Calculated properties

formula  symmetry  case  functional  remark  harmonic mean of the directional hole effective masses [mₑ]
ScAlIn2O6  R3  -1.5% uniaxial strain along [0001]  GGA-PBEsol  doubtful  3.055
antifluorite Li2Te  Fm-3m  -  TASK  -  0.576